Calculations on an O atom (bonded to 2 In, 1 Ga and 1 Zn; 2.99 Å from the defect) at an O vacancy (charge 0; the missing O was bonded to 3 In and 1 Zn; nearest metals Zn at 1.6 Å, In at 2.0 Å, In at 2.3 Å, In at 2.5 Å and Zn at 3.0 Å) in non-crystalline InGaZnO4 with r²SCAN (remark: not checked against measurements; a learned potential made the glass; with the core hole its sign may differ) yield an initial-state O 1s binding energy relative to the average for oxygen in the defect-free film of 0.13 eV and a ΔEB(O 1s, initial state) with respect to the same site in the defect-free cell of 0.06 eV.